DFT results

At the GGA-PBEsol level, Pt8Sn (I4/mmm, No. 139) (under biaxial strain of +0.8% in the (110) plane) shows a near-Fermi-level density of states (DOS, window half-width ≈ 0.2 eV) of 0.999 states/eV per atom, an E_strain of 1.309 meV per atom and a mean biaxial stress (tension positive) of 1.687 GPa.
According to HSE, Au2InBi (P4/mmm) (-2.25% uniaxial strain along [100], other dimensions held) (remark: doubtful: the k-mesh, or the interpolation on it, may be too coarse) has a near-Fermi-level density of states (DOS, window half-width ≈ 0.2 eV) of 0.413 states/eV per atom, a mean Fermi velocity ⟨vF⟩ of 9.818 10⁵ m/s, an E_strain of 2.020 meV per atom and a σ (uniaxial, tension positive) of -1.336 GPa.
At the MS2 level, TaSi3C2Ge2 (P-4m2, No. 115) (remark: doubtful) shows a near-Fermi-level density of states (DOS, window half-width ≈ 0.2 eV) of 0.335 states/eV per atom.
According to mBEEF, TiPtSe2Te2 (Cm, No. 8) (at the lattice parameters of ZrPtSe2Te2) has a near-Fermi-level density of states (DOS, window half-width ≈ 0.2 eV) of 0.123 states/eV per atom.
At the GGA-PBEsol level, Nb3B4 (Immm, No. 71) (under biaxial strain of +2% in the (100) plane, other dimensions fixed) shows a near-Fermi-level density of states (DOS, window half-width ≈ 0.2 eV) of 0.306 states/eV per atom, an E_strain of 16.88 meV per atom and a mean biaxial stress (tension positive) of 12.73 GPa.
According to MS-PBEl, YCuO3 (R-3c, No. 167) (under biaxial strain of -0.8% in the (0001) plane) has a near-Fermi-level density of states (DOS, window half-width ≈ 0.2 eV) of 0.218 states/eV per atom.
At the r2SCAN+rVV10 level, CoFe (Pnma) shows a near-Fermi-level density of states (DOS, window half-width ≈ 0.2 eV) of 0.620 states/eV per atom, a DOS spin polarization near EF of -58.98 % and a largest local magnetic moment (spin contribution) of 2.960 μ_B. Measurements on CoFe (CuZn type, Pm-3m) find an ordered moment of 3 μB (for Fe, ordered state).
According to BEEF-vdW, HfNb2P (Cmcm, No. 63) (at 20 GPa) has a near-Fermi-level density of states (DOS, window half-width ≈ 0.2 eV) of 0.475 states/eV per atom.
At the r²SCAN level, MgPtNiIn (F-43m, No. 216) shows a near-Fermi-level density of states (DOS, window half-width ≈ 0.2 eV) of 0.501 states/eV per atom and a mean Fermi velocity ⟨vF⟩ of 6.828 10⁵ m/s.
At the WC level, ZrTa3 (Fm-3m, No. 225) shows a near-Fermi-level density of states (DOS, window half-width ≈ 0.2 eV) of 1.558 states/eV per atom and a mean Fermi velocity ⟨vF⟩ of 4.742 10⁵ m/s.
At the GGA-PBEsol level, V6SnPb (Pm-3, No. 200) shows a near-Fermi-level density of states (DOS, window half-width ≈ 0.2 eV) of 1.597 states/eV per atom, a stiffness matrix element C11 of 210.2 GPa, a stiffness matrix element C12 of 153.8 GPa and a stiffness matrix element C44 of -7.52 GPa.
At the SCAN+rVV10 level, YPd5Al4 (P4/mmm, No. 123) (uniaxial [100] strain of -0.75%) (remark: doubtful) shows a near-Fermi-level density of states (DOS, window half-width ≈ 0.2 eV) of 0.372 states/eV per atom.
At the HSE level, Ca2NiAu3Ga4 (P-4m2) shows a near-Fermi-level density of states (DOS, window half-width ≈ 0.2 eV) of 0.356 states/eV per atom.
According to LDA, K2AlF6 (P-3m1, No. 164) (at 10 GPa) has a near-Fermi-level density of states (DOS, window half-width ≈ 0.2 eV) of 1.270 states/eV per atom.
At the HSE level, SnWS2Se2 (Pm, No. 6) (at 4 GPa) shows a near-Fermi-level density of states (DOS, window half-width ≈ 0.2 eV) of 0.170 states/eV per atom.
At the HSE12s+SOC level, 211 MAX phase Ta2AlC (at 10 GPa) shows a near-Fermi-level density of states (DOS, window half-width ≈ 0.2 eV) of 0.285 states/eV per atom.